amorphous InGaZnO4 of low density (4.75 g/cm³), O atom (neighbours Ga at 1.86 Å (which has 4 O), Ga at 1.86 Å (3 O), In at 2.11 Å (5 O); 2.97 Å from the defect) at interstitial H (charge -1; as H on metal; nearest metals Ga at 1.5 Å and In at 3.3 Å)
functional: LAK on r²SCAN geometries
remark: such values missed their lab check; a learned potential made the glass; usually not the lowest form at this charge
¹⁷O C_Q: 4.45 MHz
quadrupole asymmetry parameter η: 0.23

amorphous In-Ga-Zn oxide (In:Ga:Zn = 4:1:1), O atom (bonded to 4 In; 2.31 Å from the defect) at interstitial H (charge +1; as a hydroxyl; nearest metals In at 2.5 Å, In at 2.6 Å, In at 2.8 Å, Ga at 3.1 Å and In at 3.1 Å)
functional: HSE06 on r²SCAN geometries
remark: such values missed their lab check; a learned potential made the glass
¹⁷O C_Q: 1.55 MHz